| formula | space group | case | method | result |
|---|---|---|---|---|
| D019 Sc3In | - | - | HSE06 | computed bandgap energy 0.00 eV |
| Sr3CaN2Cl2 | R-3m | - | r²SCAN | formation energy per atom -1.66 eV/atom |
| Cd2SnS2Se | No. 156 | - | PBEsol | lowest zone-center optical phonon frequency (negative if imaginary) 67.16 1/cm |
| MgCdHg4Te6 | No. 156 | +0.5% biaxial strain in the (0001) plane | r²SCAN | ε⊥ (normal to the (0001) plane) -0.387 % |
| VFeF6 | No. 148 | - | r2SCAN+rVV10 | volume 11.9 Å³/atom |
| Ga2PSb | No. 160 | - | revPBE0+SOC | computed lowest direct bandgap 0.682 eV |
| BaLa2Ag | P4mm | - | WC | formation energy per atom -0.08 eV/atom |
| CaGeTe2 | No. 166 | - | PBEsol | elastic Debye temperature θD 254.9 K |